Computed values

## BiCu2O2Se2Y (P4mm)
DFT (r2SCAN) results
ωLO,max: 533 cm-1

## C11b MoSi2, at 300 K
DFT (r2SCAN) results
ω at 50% κph accumulation: 180 cm-1
ω at 90% κph accumulation: 320 cm-1

## Ag2GeIn2Se6 (Cc)
r2SCAN with spin–orbit coupling results
remark: The undoped crystal's own electrons and holes change the coefficient by 10 μV/K or more up to 10¹⁹ per cm³ at 900 K, and the second set's often at heavier doping and lower temperature too. Those values, of which some even have their sign reversed, hang on the gap, and on giving electrons and holes the same relaxation time. r2SCAN usually makes a gap too narrow. HSE06 gives these bands a gap of 1.34 eV
number density of carriers of each sign without doping at 600 K: 1.4e+16 per cm³
number density of carriers of each sign without doping at 900 K: 4.2e+17 per cm³

## BBaBiO4 (Pnma), at 300 K
DFT (r2SCAN) results
median heat-carrier MFP: 24 nm
κ-weighted median phonon speed: 1.9 km s⁻¹
median lifetime of the phonons responsible for heat conduction: 11 ps